La at an Ti site in a-TiB₂, mean across local environments, one per site by r²SCAN (remark: not checked against measurements; a learned potential made the glass) -> E_sub with μ_La and μ_Ti set to the bulk elements 3.46 eV